Within HSE06-D3(BJ)//r2SCAN+rVV10, the etch step (*Ge)2(*GeH)GeBr + HBr(g) → (*Ge)2GeBr2 + *GeH2 (HBr breaking the Ge-Ge dimer bond) on germanium (100) surface in the 2×1 reconstruction with one hydrogen atom at each end of every dimer (1.28 nm² cell) (remark: its k-points omit Γ, so the gap may be too wide) is found to have a calculated gap of the thin slab with its surface states (before the step) of 1.75 eV, a highest occupied level of the slab (before the step, relative to vacuum) of -5.41 eV, a lowest unoccupied level of the slab (before the step, relative to vacuum) of -3.66 eV, a calculated gap of the thin slab with its surface states (at the transition state) of 1.47 eV and a calculated gap of the thin slab with its surface states (with the products adsorbed) of 1.80 eV.
The etch step (*NH)SiF2(CH3) + HF(g) → *NH2 + SiF3(CH3)(g) (HF breaking the last Si-N back bond) on α-cristobalite SiO2(101) surface with 4.9 single silanols/nm² (1.63 nm² cell) was studied in r2SCAN+rVV10, where its calculated gap of the thin slab with its surface states (before the step) equals 6.02 eV and its calculated gap of the thin slab with its surface states (after the step, with any gaseous product gone) equals 5.32 eV.